## orthorhombic MgPbTi₂O₆ (space group Pmm2, #25)
r2SCAN results
remark: doubtful
m_e*: 1.01 mₑ

## cubic Sr₂AlAsO₆ (space group Fm-3m, #225)
r2SCAN results
m_e*: 0.30 mₑ

## Na4HCl2Br (space group P2/m)
vdW-DF-cx results
m_e*: 0.57 mₑ

## tetragonal LiH₄WNS₄ (space group I-4, #82)
HSE06+D3(BJ) results
m_e*: 0.83 mₑ

## Cd2Mg2SeTe3 (space group Pmm2)
r2SCAN results
m_e*: 0.16 mₑ

## rhombohedral RbAlC₂O₆ (space group R-3, #148)
r2SCAN results
m_e*: 1.40 mₑ

## Ba2SrCdS4 (space group Cmmm)
PBEsol results
m_e*: 0.21 mₑ

## orthorhombic Ba₂MgAs₂ (space group Cmc2₁, #36)
MN15-L results
m_e*: 0.46 mₑ

## CrCdInF6 (space group P312)
r2SCAN results
m_e*: 1.57 mₑ

## Na3TaSe4 (space group I-42m)
vdW-DF-cx results
m_e*: 1.11 mₑ

## monoclinic YClBr₂ (space group C2/m, #12)
LDA results
remark: doubtful
m_e*: 1.13 mₑ

## triclinic Li₂HgCl₃I (space group P1, #1)
r2SCAN results
m_e*: 0.58 mₑ

## monoclinic Fr₂Ag₃I₂Br₃ (space group C2/m, #12)
PBEsol results
m_e*: 0.26 mₑ

## Mg2HgZnS4 (space group P-4m2)
optB88-vdW results
m_e*: 0.19 mₑ

## orthorhombic BiN₂F₅ (space group Immm, #71)
TASK results
m_e*: 1.72 mₑ

## monoclinic Cs₂SrMg₂S₄ (space group C2/m, #12)
PBEsol results
m_e*: 0.29 mₑ

## cubic Rb₂PoCl₆ (space group Fm-3m, #225)
r2SCAN+SOC results
m_e*: 1.46 mₑ

## orthorhombic Cd₃Zn₂Se₂Te₃ (space group Imm2, #44)
r2SCAN results
m_e*: 0.10 mₑ

## triclinic HfSe₂Cl₂ (space group P-1, #2)
HLE17 results
remark: doubtful
m_e*: 2.86 mₑ

## trigonal GeGaAsSe (space group P3m1, #156)
r2SCAN+D3(BJ) results
remark: doubtful
m_e*: 0.25 mₑ

## monoclinic PbHgTeSe (space group Cm, #8)
HSE06 results
remark: doubtful
m_e*: 0.26 mₑ

## rhombohedral PbZnSeTe (space group R3m, #160)
HSE06 results
m_e*: 0.54 mₑ

## Ba3Bi2O8 (space group R-3m)
PBEsol results
m_e*: 0.30 mₑ

## rhombohedral RbBa₂TlI₆ (space group R3, #146)
PBEsol+D3 results
remark: doubtful
m_e*: 1.25 mₑ